Calculated properties

[r2SCAN+rVV10] MeOH adsorbed on hydroxylated monoclinic ZrO2(-111), with 4.5 bridging OH per nm², non-dissociative adsorption, θ = 0.75 nm⁻² (remark: a bond of the surface opens): shortest bond from adsorbate O to surface Zr = 2.23 angstrom, shortest H-bond length, O-H···O, measured from the adsorbate's H to the acceptor O = 1.45 angstrom, largest change in d(O–H) from the free to the adsorbed molecule = 0.097 angstrom, largest change in d(C–O) from the free to the adsorbed molecule = 0.007 angstrom, largest change in d(C–H) from the free to the adsorbed molecule = 0.004 angstrom